First-principles data

Formula  Symmetry  System  Method  Result
c-In2O3  -  C replacing O, q = +4, C displaced from the lattice site on relaxation, similar to a vacancy–interstitial complex  r2SCAN  distance from C to O (the nearest O among the neighbors of C and of its starting site) 1.29 Å; distance from C to O (the 2nd nearest O among the neighbors of C and of its starting site) 1.30 Å; distance from C to In (the nearest In among the neighbors of C and of its starting site) 2.29 Å; distance from C to In (the 2nd nearest In among the neighbors of C and of its starting site) 2.66 Å; distance from C to In (the 3rd nearest In among the neighbors of C and of its starting site) 2.92 Å; distance from C to In (the 4th nearest In among the neighbors of C and of its starting site) 3.12 Å
monoclinic HfO2  P21/c  C on Hf's site, neutral, C relaxed off the site, like an interstitial beside a vacancy  HSE06  distance from C to O (the 2 nearest O among the neighbors of C and of its starting site) 1.27 Å; stretching force constant between C and O (the 2 nearest O among the neighbors of C and of its starting site) 40.3 eV/Å²; distance from C to O (the 3rd nearest O among the neighbors of C and of its starting site) 1.30 Å; stretching force constant between C and O (the 3rd nearest O among the neighbors of C and of its starting site) 31.6 eV/Å²; distance from C to O (the 4th nearest O among the neighbors of C and of its starting site) 2.54 Å; stretching force constant between C and O (the 4th nearest O among the neighbors of C and of its starting site) -0.4 eV/Å²
α-Al2O3  -  C replacing Al, q = 0, 1 unpaired e⁻, off-site C  PBEsol  distance from C to O (the 3 nearest O among the neighbors of C and of its starting site) 1.41 Å; stretching force constant between C and O (the 3 nearest O among the neighbors of C and of its starting site) 14.9 eV/Å²; distance from C to O (the 4th to 6th nearest O among the neighbors of C and of its starting site) 2.61 Å; stretching force constant between C and O (the 4th to 6th nearest O among the neighbors of C and of its starting site) 0.1 eV/Å²